Li$_2$MgPuS$_4$ (space group P2/m) by r2SCAN => hole effective mass at 14 degrees from the crystallographic a direction 2.4 mₑ, hole effective mass m$_h$* at 14° from the (001) normal 4.7 mₑ, m$_h$* along b 28 mₑ
MgGeN$_2$ (space group I$\bar{4}$2d) by r2SCAN => valence-band separation E$_{v1}$ − E$_{v2}$ 0.08 eV
K3Y2NpS6 (space group C2/m) by HSE06 => theoretical smallest valence-to-conduction band separation at the same k-point 2.08 eV
La4ScZn5 (space group P4/mmm) by r2SCAN => shear modulus of elasticity 23.1 GPa, Young's modulus of elasticity 60.4 GPa, Poisson's coefficient ν 0.31, crystal density 6.24 g cm⁻³, B 52.5 GPa, universal elastic anisotropy (A$_U$) 1.5